Calculated properties

According to harmonic transition-state theory on rev-vdW-DF2, the decomposition of surface-bound MoOF4 to surface-bound MoF4 and O on Mo(110) with 10.7 coadsorbed F atoms per nm² (surface cell area 1.12 nm²) (remark: this method missed its lab check on clean surfaces' barriers; the layer rearranges into a higher form than its reference, and a lower one may exist; an adsorbed state may be short-lived; the layer has a lower arrangement that the search missed; the barrier may be far too high, as the top wasn't joined to the reactant; no saddle, as the path falls straight to the products; may be too fast, as any rise to the separated fragments isn't counted) has a lg(k_fwd/s⁻¹) at 200 °C of 8.5, a lg(k_fwd/s⁻¹) at 300 °C of 9.3 and a lg(k_fwd/s⁻¹) at 400 °C of 9.8.